First-principles data

zinc blende BeO with Zn on 8.33% of the cation sites, stress-free, one quasi-random Be44Zn4O48 cell; HSE06 on r²SCAN+rVV10 geometries (remark: not checked against measurements); valence-band-edge shift from the wurtzite phase, referenced to the anions: 0.07 eV; conduction band minimum relative to that of the wurtzite phase, anion-aligned: -0.33 eV
zinc blende GaN with Be on 4.17% of the cation sites and Ge on 4.17% of the cation sites, stress-free, one quasi-random Ga44Be2Ge2N48 cell; HSE06 on r²SCAN+rVV10 geometries (remark: not checked against measurements); valence-band-edge shift from the wurtzite phase, referenced to the anions: 0.02 eV; conduction band minimum relative to that of the wurtzite phase, anion-aligned: -0.21 eV
AlN:Ca,Ge (25 and 25 cat%, respectively), layered hexagonal structure with the layers fixed flat, stress-free, one quasi-random Al24Ca12Ge12N48 cell; HSE06 on r²SCAN+rVV10 geometries (remark: not checked against measurements); valence-band-edge shift from the wurtzite phase, referenced to the anions: 0.37 eV; conduction band minimum relative to that of the wurtzite phase, anion-aligned: 0.03 eV
GaN:Mg,Ta (8.33 and 4.17 cat%, respectively), layered hexagonal structure with the layers fixed flat, stress-free, one quasi-random Ga42Mg4Ta2N48 cell; HSE06 on r²SCAN+rVV10 geometries (remark: not checked against measurements); valence-band-edge shift from the wurtzite phase, referenced to the anions: 0.52 eV; conduction band minimum relative to that of the wurtzite phase, anion-aligned: 0.02 eV
rock salt-type Zn0.67Mg0.33O:Be (4.17% of cations), stress-free, one quasi-random Zn30Mg16Be2O48 cell; HSE06 on r²SCAN+rVV10 geometries (remark: not checked against measurements); valence-band-edge shift from the wurtzite phase, referenced to the anions: 0.44 eV; conduction band minimum relative to that of the wurtzite phase, anion-aligned: 0.58 eV
zinc blende GaN with Sr on 4.17% of the cation sites and Si on 4.17% of the cation sites, stress-free, one quasi-random Ga44Sr2Si2N48 cell; HSE06 on r²SCAN+rVV10 geometries (remark: not checked against measurements); valence-band-edge shift from the wurtzite phase, referenced to the anions: 0.49 eV; conduction band minimum relative to that of the wurtzite phase, anion-aligned: -0.17 eV
B3 (zinc blende) AlN substitutionally doped with 4.17 cation% Zn and 4.17 anion% O, stress-free, one quasi-random Al46Zn2N46O2 cell; HSE06 on r²SCAN+rVV10 geometries (remark: not checked against measurements); valence-band-edge shift from the wurtzite phase, referenced to the anions: 0.00 eV; conduction band minimum relative to that of the wurtzite phase, anion-aligned: -0.96 eV
B3-type Al0.67Sc0.33N with cation-site occupancies of 8.33% Ca and 8.33% Si, stress-free, one quasi-random Al24Sc16Si4Ca4N48 cell; HSE06 on r²SCAN+rVV10 geometries (remark: not checked against measurements); valence-band-edge shift from the wurtzite phase, referenced to the anions: -0.13 eV; conduction band minimum relative to that of the wurtzite phase, anion-aligned: -0.33 eV